Simulation summary

PBEsol ΔSCF on HSE06 geometries gives a Ga atom (bonded to 4 N at 1.86 to 2.00 Å; 1.9 Å from the defect's centre; 1.6 Å into the Al0.25Ga0.75N from the interface at the N face (000-1) of Al0.25Ga0.75N) at an N dangling bond (backed by three Ga) (charge -1; 1.0 Å into the Al0.25Ga0.75N from the interface at the N face (000-1) of Al0.25Ga0.75N) in a stack of Al2O3/Al0.25Ga0.75N(0001) stack (remark: atoms' shifts narrowly missed their lab check; one small model of the interface; the glass has partly ordered) a Ga 2p BE shift vs. the same atom without the defect of -0.88 eV, a Ga 2p ΔBE, initial-state part (with defect minus without, same atom) of -0.83 eV and a core-hole screening contribution to the Ga 2p shift with respect to the same atom in the absence of the defect of -0.05 eV.
RPBE ΔSCF on r2SCAN+rVV10 geometries gives an O atom (bonded to H and C, and to 2 Ta of the surface) of intact adsorbed acetic acid on clean (110) surface of tantalum (θ = 0.81 nm⁻²) (remark: not checked against measurements; at best metastable, as a reacted form is lower) an O 1s CLS with the bare substrate's work function added, vs. gaseous AcOH (O site bonded to H and C) of -1.26 eV.
RPBE//rev-vdW-DF2 predicts that the reaction Ru(C6H6)(chd)* → Ru(cyclo[CH2CHCHCHCHCH])(C6H6)* + H* on Al-terminated RuAl(100) precovered with 22.3 Ru per nm² (1.61 nm² cell, chd: 1,3-cyclohexadiene) (remark: the barrier may be far too high, as the path may not begin at the reactant's lowest pose; the saddle has no imaginary mode on a rigid slab; the program warned about an electronic state; the search may have missed a lower arrangement of the layer; DFT didn't follow the whole path; it binds differently on the clean surface) has a ΔEa,app (covered − clean), with gas-phase reference states of -3.82 eV.
HSE06-D3(BJ)//r2SCAN+rVV10 gives the reaction Zn(NMe3)2* + 2 F* → Zn vacancy + ZnF2(NMe3)2(g) at a top Zn atom (originally bonded to 5 F) on ZnF2(110) (1.65 nm² slab cell) (remark: not checked against measurements; a state may be metastable) an energy required for desorption of the etch product of 2.84 eV.
HSE06 gives oxygen-vacancy–fluorine complex near the interface of an amorphous ZrO2 film on amorphous SiO2 (z = 0.3 Å into amorphous ZrO2, with z = 0 at interface 1) (remark: one site in one model; this method missed its lab check) a 91Zr isotropic hyperfine interaction at the main spin-bearing atom, charge state 0 of 76.4 MHz.
PBEsol at r2SCAN's lattice predicts that B on the Si site paired with a C antisite on the Si site (B_Si–C_Si) in 3C-SiC (3C polytype, charge +1, Cs symmetry, local vibrational mode: the 3rd highest of 6, mostly of atoms other than the defect's C and B, in a phonon gap) (remark: its lab check passed, but had no case like this; the structure may be metastable in r2SCAN) has a harmonic vibrational frequency of 680 cm-1.
ωB97M-V with measured sublimation enthalpies predicts that the reaction 1/2 [Cu(iPr-amd)]2(g) + 1/2 [Al(N(CH3)2)3]2(g) + 1/2 H2(g) → Cu(s) + Al(N(CH3)2)2(iPr-amd)(g) + HN(CH3)2(g) (iPr-amd: N,N'-diisopropylacetamidinate) (remark: this method missed its lab check) has a reaction enthalpy ΔH at T = 298 K of -0.61 eV.
DD-r2SCAN predicts that C on the La site (C_La) in hexagonal La2O3 (P-3m1) (total magnetization (μB): 2 for q = +3, 1 for q = +2) (remark: the same atoms are lower as another defect; such values missed their lab check) has a photoluminescence linewidth at 0 K for recombination of a conduction-band electron with the defect in charge state +3 of 0.48 eV.